rhombohedral Pd3Tl2S2 (space group No. 166), tin on the thallium site (8-fold site), 1 in 8 by AM05 => near-Fermi-level density of states (DOS, window half-width ≈ 0.4 eV) 0.532 states/eV per atom
orthorhombic Fe2Pd3Ni7 (space group No. 65) by r2SCAN meta-GGA => near-Fermi-level density of states (DOS, window half-width ≈ 0.4 eV) 0.811 states/eV per atom, spin polarization ratio near the Fermi energy -65.70 %, largest atomic spin magnetic moment 3.360 Bohr magnetons, ΔH_mix relative to Fe5Ni7 (Cmmm) and Pd5Ni7 (Cmmm) -54.32 meV per atom
rhombohedral K4PtP2 (space group No. 166), neutral phosphorus vacancy, 28-atom cell by BEEF-vdW => near-Fermi-level density of states (DOS, window half-width ≈ 0.4 eV) 0.718 states/eV per atom
MoSi2-type Au2Al, palladium on the aluminum site, 1 in 9 by MGGAC => near-Fermi-level density of states (DOS, window half-width ≈ 0.4 eV) 0.256 states/eV per atom
Cr3N (space group P312), neutral He interstitial, 24-atom cell by r²SCAN+rVV10 => near-Fermi-level density of states (DOS, window half-width ≈ 0.4 eV) 0.790 states/eV per atom
tetragonal TiNb2Mo3 (space group No. 123) by DFT (PBEsol) => near-Fermi-level density of states (DOS, window half-width ≈ 0.4 eV) 1.008 states/eV per atom
MgCuAgZn6 (space group Cm) by DFT (PBEsol) => near-Fermi-level density of states (DOS, window half-width ≈ 0.4 eV) 0.277 states/eV per atom, highest Gamma-point phonon wavenumber of the calculated cell 269.9 cm^-1
orthorhombic La2Pd4InAl3 (space group No. 21), iron on the aluminum site (5-fold site), 1 in 9 by DFT (PBEsol) => near-Fermi-level density of states (DOS, window half-width ≈ 0.4 eV) 0.706 states/eV per atom, spin polarization ratio near the Fermi energy -8.39 %, total spin magnetic moment of the cell 2.458 Bohr magnetons, largest atomic spin magnetic moment 2.725 Bohr magnetons
hexagonal Zr5FeSb3 (space group No. 193), manganese on the iron site, 1 in 4 by r2SCAN meta-GGA => near-Fermi-level density of states (DOS, window half-width ≈ 0.4 eV) 0.617 states/eV per atom, spin polarization ratio near the Fermi energy 1.21 %, total spin magnetic moment of the cell 8.13 Bohr magnetons, largest atomic spin magnetic moment 3.615 Bohr magnetons
NiAg8 (space group I4/mmm) by v2-sregTM => near-Fermi-level density of states (DOS, window half-width ≈ 0.4 eV) 0.419 states/eV per atom
cubic Li2RhGa (space group No. 216), neutral rhodium vacancy, 32-atom cell by DFT (PBEsol) => near-Fermi-level density of states (DOS, window half-width ≈ 0.4 eV) 0.347 states/eV per atom
monoclinic In3AsSb2 (space group No. 12), phosphorus on the antimony site (next to 5 In and 1 Sb), 1 in 8 by r2SCAN meta-GGA => near-Fermi-level density of states (DOS, window half-width ≈ 0.4 eV) 0.349 states/eV per atom
monoclinic AgPd11Cu4B2 (space group No. 6), close pair by HSE06 hybrid DFT (remark: doubtful: the cells may differ in a second way, such as a distortion that only some of them made, so their differences needn't come from the stated change) => near-Fermi-level density of states (DOS, window half-width ≈ 0.4 eV) 0.270 states/eV per atom
cubic ScNi4Au (space group No. 216) by DFT (PBEsol) => near-Fermi-level density of states (DOS, window half-width ≈ 0.4 eV) 1.112 states/eV per atom, Hill-averaged shear modulus G_H 90.69 GPa, aggregate Young's modulus Y (VRH) 234.3 GPa, elastic tensor component C11 295.0 GPa, elastic tensor component C12 133.8 GPa, elastic tensor component C44 98.12 GPa
cubic Laves phase TiCr2, antimony on the titanium site, 25% Sb by r2SCAN meta-GGA => near-Fermi-level density of states (DOS, window half-width ≈ 0.4 eV) 0.618 states/eV per atom
cubic Au3Cu (space group No. 221), chromium on the gold site, 8.33% Cr by r2SCAN meta-GGA => near-Fermi-level density of states (DOS, window half-width ≈ 0.4 eV) 0.283 states/eV per atom, spin polarization ratio near the Fermi energy 4.45 %, total spin magnetic moment of the cell 4.295 Bohr magnetons, largest atomic spin magnetic moment 3.834 Bohr magnetons